Simulation summary

crystal, symmetry, method, result
samsonite (Ag4MnSb2S6), -, r2SCAN shifted to the HSE06 gap, "static refractive index n(0) 2.84; high-frequency dielectric constant 8.09; index of refraction n for 589 nm light 3.21; long-wavelength birefringence 0.044; Δn(589 nm) 0.049; E_onset (direct absorption, α = 1/μm) 2.28 eV"
MgIrB4, Pbam, DFT-r2SCAN, "plasma frequency ωp 2.58 eV; vF,rms 4.62 ×10⁵ m/s; bulk resistivity × electron mean free path 36.4 ×10⁻¹⁶ Ω m²; lowest plasma frequency ωp 2.32 eV; largest intraband plasma frequency 2.97 eV; resistivity × MFP along the best axis 26.1 ×10⁻¹⁶ Ω m²"
GdPtF7 (gadolinium platinum fluoride), No. 14, DFT-r2SCAN, electron density-of-states effective mass 8.9 mₑ; 300 K effective density of conduction-band states NC 6.6e+20 per cm³; energy distance to the next-lowest conduction band with the same spin orientation 0.00 eV; hole mass 8.8 mₑ; hole DOS mass mdh 15 mₑ; hole effective density of states (Nv) at 300 K 1.4e+21 per cm³
La-Au-Zn compound LaAu2Zn, No. 63, DFT-r2SCAN, magnitude of e²qQ/h at the Zn site 11.3 MHz; highest Zn NQR frequency 3.37 MHz